Simulation summary

[r²SCAN+rVV10] F8 Se1 Si1 [No. 82]: density = 2.84 g/cm³, energy above competing phases = 46 meV/atom, cohesive energy = 4.03 eV/atom
[HSE06+D3] PdCrSe3 [P2/m]: density = 6.78 g/cm³
[DFT-r2SCAN] Ga2 O5 Si1 [No. 62], spin polarisation off: density = 4.57 g/cm³, cohesive energy = 5.49 eV/atom
[DFT-r2SCAN] Ga1 La1 O6 W1 [No. 33]: density = 7.35 g/cm³, energy above competing phases = 29 meV/atom, cohesive energy = 6.27 eV/atom
[DFT-r2SCAN] GaO [Pnnm]: density = 4.81 g/cm³, cohesive energy = 4.57 eV/atom
[r²SCAN+rVV10] CuInZrTe4 [P4122]: density = 6.30 g/cm³, energy above competing phases = 84 meV/atom, cohesive energy = 3.81 eV/atom, states at Fermi level = 0.05 per eV per atom
[r²SCAN+rVV10] C1 O4 Zr3 [No. 11]: density = 6.07 g/cm³, energy above competing phases = 69 meV/atom, cohesive energy = 7.67 eV/atom, states at Fermi level = 0.03 per eV per atom
[DFT-r2SCAN] Li1 Y1 [No. 147]: density = 2.89 g/cm³, energy above competing phases = 15 meV/atom, cohesive energy = 2.83 eV/atom, states at Fermi level = 0.69 per eV per atom
[r²SCAN+rVV10] Cr2 Ni2 Se5 [No. 12]: density = 6.28 g/cm³, energy above competing phases = 7 meV/atom, cohesive energy = 4.04 eV/atom
[r²SCAN+rVV10] Fe2 Nb1 [No. 180]: density = 8.08 g/cm³, energy above competing phases = 232 meV/atom, cohesive energy = 5.34 eV/atom, states at Fermi level = 0.84 per eV per atom
[DFT-r2SCAN] CaNiSnN2 [R3m], no spin: density = 5.81 g/cm³, cohesive energy = 4.16 eV/atom, states at Fermi level = 0.636 per eV per atom
[r²SCAN+U] Co1 Cu2 O5 Sc1 [No. 33]: density = 5.30 g/cm³, energy above competing phases = 131 meV/atom
[DFT-r2SCAN] Co9 Ta2 Ti1 [No. 164]: density = 11.07 g/cm³, energy above competing phases = 40 meV/atom, cohesive energy = 5.36 eV/atom, states at Fermi level = 0.70 per eV per atom
[r²SCAN+rVV10] Cu1 O7 Ta1 W1 [No. 2]: density = 7.78 g/cm³, energy above competing phases = 61 meV/atom, cohesive energy = 6.22 eV/atom
[r²SCAN+rVV10] RhZn3Sb3 [C2/m]: density = 7.39 g/cm³, energy above competing phases = 84 meV/atom, cohesive energy = 2.93 eV/atom, states at Fermi level = 0.27 per eV per atom
[r²SCAN+rVV10] boron oxide (B2O3) [No. 63]: density = 2.44 g/cm³, cohesive energy = 6.77 eV/atom [experimental value: B2O3 (amorphous): density 1.8 g/cm³ (ambient conditions); B2O3 (phase not stated): cohesive energy 3145.7 kJ/mol (298 K, standard enthalpy of atomisation)]
[DFT-r2SCAN] Cu3 S5 Ti2 Tl1 [No. 63]: density = 5.56 g/cm³, energy above competing phases = 110 meV/atom, cohesive energy = 4.33 eV/atom
[r²SCAN+U] Al1 Ga1 Ge1 O5 [No. 2], spin polarisation off: density = 5.11 g/cm³
[DFT-r2SCAN] Zr2CrAg [P4/nmm]: density = 7.41 g/cm³, energy above competing phases = 34 meV/atom, cohesive energy = 4.47 eV/atom, states at Fermi level = 0.64 per eV per atom
[r²SCAN+rVV10] Al3 Se6 Y1 [No. 2]: density = 4.25 g/cm³, energy above competing phases = 25 meV/atom, cohesive energy = 4.45 eV/atom
[DFT-r2SCAN] Al1 Ba2 Mn1 N3 [No. 2]: density = 5.29 g/cm³, energy above competing phases = 102 meV/atom, cohesive energy = 4.52 eV/atom
[DFT-r2SCAN] As3 Ni4 Sb1 [No. 11]: density = 8.10 g/cm³, energy above competing phases = 34 meV/atom, cohesive energy = 3.98 eV/atom, states at Fermi level = 0.49 per eV per atom
[DFT-r2SCAN] Bi4 Ni3 Th3 [No. 220]: density = 12.05 g/cm³, energy above competing phases = -123 meV/atom, cohesive energy = 4.79 eV/atom
[r²SCAN+rVV10] O6 Ti1 Zr2 [No. 13]: density = 5.53 g/cm³, energy above competing phases = -1 meV/atom, cohesive energy = 7.44 eV/atom